First-principles data

We ran OFR2 on InAgYCa (F$\bar{4}$3m) and found that its enthalpy of formation is -0.43 eV per atom.
We ran PET-OMAD-S (machine-learned potential) on SrAl2SiSn (P3m1) and found that its enthalpy of formation is -0.27 eV per atom.
When Hg$_{2}$Br$_{3}$I (Cm) is calculated with SevenNet-l3i5+D3(BJ) (machine-learned potential), the enthalpy of formation is -0.63 eV per atom.
We ran PBEsol on Rb2PdHg2Cl8 (C2/m) and found that its enthalpy of formation is -1.10 eV per atom.
We ran PBEsol on Al$_{2}$Ga$_{2}$As$_{3}$P (R3m) and found that its enthalpy of formation is -0.40 eV per atom.
When Sn$_{2}$YN$_{3}$ (I4/mmm) is calculated with rev-vdW-DF2, the enthalpy of formation is -0.36 eV per atom.
We ran r²SCAN on W3Mo3Al2C4 (P-3m1) and found that its enthalpy of formation is 0.02 eV per atom.
When IrPt4Al5 (P4/m) is calculated with TM, the enthalpy of formation is -0.88 eV per atom.
When Mg6PtIn2 (P-62m) is calculated with MACE-MPA-0 (machine-learned potential), the enthalpy of formation is -0.32 eV per atom.
We ran LDA on GePb$_{4}$C (Cm) (remark: doubtful: it includes the strain energy of another functional's geometry) and found that its enthalpy of formation is 0.64 eV per atom.
When AlPtLaSi$_{2}$ (I4mm) is calculated with rVV10, the enthalpy of formation is -0.75 eV per atom.
When VLiF$_{6}$ (Fm$\bar{3}$m) is calculated with PET-MAD-S 1.6 (machine-learned potential), the enthalpy of formation is -3.06 eV per atom.
We ran PBEsol on TaZr2TiN4 (Pmm2) and found that its enthalpy of formation is -1.69 eV per atom.
We ran r2SCAN+rVV10 on HfMnCl$_{6}$ (R$\bar{3}$) and found that its enthalpy of formation is -1.98 eV per atom.
When CsBrF2 (Pnnm) is calculated with PBEsol, the enthalpy of formation is -1.86 eV per atom.
We ran rMS-RPBEl on MoW$_{2}$Si$_{6}$ (Fmmm) (remark: doubtful: it includes the strain energy of another functional's geometry) and found that its enthalpy of formation is -0.38 eV per atom.
We ran HSE06 on GaPd$_{5}$Zr (P4/mmm) and found that its enthalpy of formation is -0.92 eV per atom.
When Ag2AuTlTiO4 (P-42m) is calculated with PBEsol, the enthalpy of formation is -0.82 eV per atom.
When Ga$_{3}$RhLa (I4mm) is calculated with PET-OMAD-S (machine-learned potential), the enthalpy of formation is -0.71 eV per atom.
When Mg$_{3}$Cd$_{3}$S$_{2}$Se$_{4}$ (P$\bar{3}$m1) is calculated with PBEsol, the enthalpy of formation is -0.89 eV per atom.
When CdCu$_{2}$SiSTe$_{2}$Se (Cm) is calculated with LDA, the enthalpy of formation is -0.28 eV per atom.
We ran PET-OMAD-S (machine-learned potential) on Ga$_{5}$P$_{3}$As$_{2}$ (I$\bar{4}$m2) and found that its enthalpy of formation is -0.36 eV per atom.
We ran PBEsol on RuMn$_{2}$C$_{6}$As$_{6}$ (P$\bar{3}$1m) and found that its enthalpy of formation is 1.39 eV per atom.
When Zn$_{3}$Cd$_{3}$Se$_{2}$Te$_{4}$ (Cm) is calculated with LDA (remark: doubtful: it includes the strain energy of another functional's geometry), the enthalpy of formation is -0.32 eV per atom.
When Mo$_{2}$TiSi$_{2}$C$_{5}$ (P3m1) is calculated with PET-MAD-S 1.6 (machine-learned potential), the enthalpy of formation is 0.01 eV per atom.
We ran MS2 on CdCu$_{2}$Sr$_{2}$O$_{2}$S$_{2}$ (I4/mmm) (remark: doubtful: it includes the strain energy of another functional's geometry) and found that its enthalpy of formation is -1.34 eV per atom.
When Hg₂Zn₂SSeTe₂ (Fmm2) is calculated with AM05, the enthalpy of formation is -0.33 eV per atom.
We ran MACE-MPA-0 (machine-learned potential) on PtZnMoTa (Pmmm) and found that its enthalpy of formation is -0.28 eV per atom.
When InNaS$_{2}$ (P3m1) is calculated with LDA, the enthalpy of formation is -0.93 eV per atom.
When Zn4SSe2Te (Pmm2) is calculated with HSE06, the enthalpy of formation is -0.81 eV per atom.
We ran r2SCAN+D4 on InAg$_{4}$ (I4/m) and found that its enthalpy of formation is -0.05 eV per atom.
When CdPb$_{4}$S$_{3}$Se$_{2}$ (R3m) is calculated with LAK (remark: doubtful: it includes the strain energy of another functional's geometry), the enthalpy of formation is -0.73 eV per atom.